At the HSE06 level, neutral antisite zirconium on the hafnium sublattice in trigonal MoZr2HfN4 (space group P3m1) (32-site supercell, all Δμ = 0 relative to the elemental phases) (remark: doubtful: it includes the strain energy of another functional's geometry) shows a formation energy E_f of -0.21 eV.

According to r²SCAN+rVV10, a neutral Co-on-Fe antisite (site 1 of 2) in Fe3Co4 (space group I4/mmm) (35-atom cell, Fe-rich) (remark: doubtful: it includes the strain energy of another functional's geometry) has a formation energy E_f of 0.96 eV.